zinc(II) oxide (space group P6$_{3}$mc, No. 186) (wurtzite phase, tensile loading in the [2-1-10] direction under 4 GPa constant confining pressure, remaining stresses relaxed, stress and strain measured from the hydrostatically compressed state) was studied in r2SCAN, where its distance between the Zn-O neighbours that the load stretches most (at 0% tensile strain) equals 1.956 Å, its distance between the Zn-O neighbours that the load stretches most (at 1% tensile strain) equals 1.959 Å, its distance between the Zn-O neighbours that the load stretches most (at 2.5% tensile strain) equals 1.962 Å, its distance between the Zn-O neighbours that the load stretches most (at 5% tensile strain) equals 1.968 Å, its distance between the Zn-O neighbours that the load stretches most (at 7.5% tensile strain) equals 1.972 Å and its distance between the Zn-O neighbours that the load stretches most (at 10% tensile strain) equals 1.978 Å.